Computed values

Crystal  Symmetry  Functional  Largest atomic magnetic moment [μB]  Saturation magnetisation μ_0M_s [T]  Energetic preference for ferromagnetism over the lowest-lying alternative ordering [meV per magnetic atom]  experiment
BaFeF4  No. 36  r²SCAN+U  3.42  0.00  -19  ordered moment = 4.2 μB (for Fe)